DFT results

We ran r²SCAN on Sr2CuGeSi2 (Fmmm) and found that its electron–phonon coupling constant times mean square phonon energy (r2SCAN, including any spin–orbit correction) is 68 meV² and its r2SCAN logarithmically averaged phonon energy ħω_log, with the spin-orbit coupling correction if any is 19.5 meV.

We ran r²SCAN on Sc3Se2S2 (C2/m, monoclinic) and found that its electron–phonon coupling constant times mean square phonon energy (r2SCAN, including any spin–orbit correction) is 178 meV² and its Allen–Dynes logarithmic average frequency is 21.6 meV.

When RuTcZr2 (Fm-3m, cubic) is calculated with r²SCAN, the electron–phonon coupling constant times mean square phonon energy (r2SCAN, including any spin–orbit correction) is 70 meV² and the r2SCAN logarithmically averaged phonon energy ħω_log, with the spin-orbit coupling correction if any is 18.8 meV.

When alpha-AlTi3C2 is calculated with r²SCAN, the electron–phonon coupling constant times mean square phonon energy (r2SCAN, including any spin–orbit correction) is 424 meV², the r2SCAN logarithmically averaged phonon energy ħω_log, with the spin-orbit coupling correction if any is 37.2 meV and the thermodynamic critical field Hc at 0 K is 0 mT.

When ZrScN (P-6m2, hexagonal) is calculated with r²SCAN, the electron–phonon coupling constant times mean square phonon energy (r2SCAN, including any spin–orbit correction) is 157 meV² and the r2SCAN logarithmically averaged phonon energy ħω_log, with the spin-orbit coupling correction if any is 12.5 meV.

We ran Eliashberg theory (on r2SCAN's linear response, with PBEsol's spin-orbit correction) on Mo2Nb2Ta (Cmcm, orthorhombic) and found that its electron–phonon coupling constant times mean square phonon energy (r2SCAN, including any spin–orbit correction) is 204 meV² and its r2SCAN logarithmically averaged phonon energy ħω_log, with the spin-orbit coupling correction if any is 15.7 meV.

We ran Eliashberg theory (on r2SCAN's linear response, with PBEsol's spin-orbit correction) on PdWTi2 (P4/mmm, tetragonal) and found that its electron–phonon coupling constant times mean square phonon energy (r2SCAN, including any spin–orbit correction) is 198 meV² and its Allen–Dynes logarithmic average frequency is 18.5 meV.

We ran r²SCAN on Ti3B4 (Immm, orthorhombic) and found that its electron–phonon coupling constant times mean square phonon energy (r2SCAN, including any spin–orbit correction) is 632 meV² and its Allen–Dynes logarithmic average frequency is 45.2 meV.